With revPBE, we obtain for Pb3HgMgTe5 in #160 (at 6 GPa) an average volume per atom of 29.8 Å3/atom.
With DFT (PBE), we obtain for TaNbO5 in #6 (+2.4% biaxial strain in the (010) plane) an average volume per atom of 14.6 Å3/atom.
Calculations on In2SSe2 in #164 (+1% biaxial strain in the (0001) plane) with PBE+D3(BJ) yield an average volume per atom of 24.9 Å3/atom.
Calculations on ordered Ge0.3Si0.7 in #44 (-1.6% biaxial strain in the (001) plane) with DFT (PBEsol) yield an average volume per atom of 20.4 Å3/atom.
Calculations on Fe3Ni5 in #25 (-0.5% biaxial strain in the (001) plane) with DFT (PBE) yield an average volume per atom of 11.1 Å3/atom.
With PET-MAD-S 1.6 (machine-learned potential), we obtain for CuPt-ordered InAs0.5Sb0.5 in #160 an average volume per atom of 31.6 Å3/atom.
Calculations on ordered HfSn0.5Ge0.5O4 in #71 (at 7.5 GPa) with DFT (PBE) yield an average volume per atom of 11.5 Å3/atom.
Calculations on ordered Sn0.2Si0.8C in #119 (at 10 GPa) with DFT (PBEsol) yield an average volume per atom of 10.8 Å3/atom.